Simulation summary

CuLuO2 (space group P63/mmc, No. 194), temperature: 300; r²SCAN; r2SCAN Boltzmann-transport lattice thermal conductivity κ_l along the best-conducting direction at 300 K 21.15 W/mK; minimum principal component of κ_ph(300 K) from the BTE at the r²SCAN level 19.88 W/mK; ratio of κ_L in the most conductive direction to that in the least conductive at 300 K (Boltzmann transport, r²SCAN) 1.06; isotropic average of the lattice thermal conductivity tensor at 300 K without isotopic disorder (phonon Boltzmann equation, r2SCAN meta-GGA) 20.53 W/mK; mean relative phonon linewidth at 300 K (BTE, r2SCAN) 1.5 %; relative coherence contribution to the lattice thermal conductivity at 300 K (BTE, r2SCAN) 1 %